Calculations on a (010) slab of Nb2VSe4 (C2/m, monoclinic) (5.2 Å film) with DFT (PBEsol) (remark: not the ground state) yield a calculated E_g of 0.00 eV.